Calculated properties

Q: What does PBE give for omega-phase Ti (-1.6% biaxial strain parallel to (11-20))?
A: The density of states within about 0.2 eV of the Fermi energy is 0.982 states/eV per atom, the elastic strain energy is 6.217 meV atom⁻¹ and the mean in-plane stress (negative in compression) is -3.737 GPa.

Task: estimate the PBE result for trigonal Zn<sub>2</sub>PI [P3m1, trigonal].
Answer: computed bandgap energy 0.80 eV

Q: What does PBEsol give for Ta3W2Pt5 [P4/mmm]?
A: The ρ<sub>calc</sub> is 20.09 g/cm^3, the average nearest-neighbour interatomic distance is 2.763 Å, the unit-cell parameter a is 2.763 Å, the unit cell dimension c is 20.42 Å and the mean Pt-site bond distance (CN = 12) is 2.805 Å.

Task: estimate the rev-vdW-DF2 result for orthorhombic WMo<sub>2</sub>VS<sub>8</sub> [Imm2, orthorhombic] (-1.2% biaxial strain parallel to (010)).
Answer: density of states within about 0.4 eV of the Fermi energy 0.286 states/eV per atom, elastic strain energy 4.471 meV atom⁻¹ and mean in-plane stress (negative in compression) -3.338 GPa

Task: estimate the PBEsol result for LaYGa2O6 [P4/mmm].
Answer: unit-cell parameter a 3.828 Å, unit cell dimension c 7.649 Å, ρ<sub>calc</sub> 6.865 g/cm^3, average nearest-neighbour interatomic distance 2.063 Å, min. O–1NN distance 1.887 Å and maximum first-shell bond length around oxygen 1.937 Å

Q: What does PBE give for orthorhombic NiTaO<sub>4</sub> [Cmmm, orthorhombic]?
A: The K<sub>0</sub> is 138 GPa.

Q: What does PBE give for Sn2CGe [P3m1] (+1% uniaxial strain along [0001])?
A: The density of states within about 0.2 eV of the Fermi energy is 0.247 states/eV per atom, the mean magnitude of the group velocity on the Fermi surface is 3.906 10⁵ m/s, the elastic strain energy is 1.009 meV atom⁻¹ and the uniaxial stress (tension positive) is 1.321 GPa.

Task: estimate the SevenNet-l3i5 (machine-learned potential) result for SrPbTi2O6 [P4/mmm].
Answer: V/N 12.4 A^3/atom

Task: estimate the PBEsol result for rhombohedral ordered Ga<sub>0.5</sub>Al<sub>1.5</sub>O<sub>3</sub> [R3, rhombohedral] (-2% strain applied along the [11-20] axis).
Answer: conduction-band effective mass 0.38 m₀

Task: estimate the PBEsol result for a sheet of ordered WTe<sub>1.5</sub>S<sub>0.5</sub> (in-plane strain: -1.5%, biaxial).
Answer: computed minimum direct energy gap 1.306 eV

Task: estimate the PBE+D3(BJ) result for ZrCl4 [P2/c] (remark: doubtful).
Answer: conduction-band effective mass 3.16 m₀

Task: estimate the PBE result for monoclinic TiSnS<sub>4</sub> [P2/m, monoclinic] (remark: doubtful: it includes the strain energy of another functional's geometry).
Answer: E<sub>f</sub> -0.76 eV/atom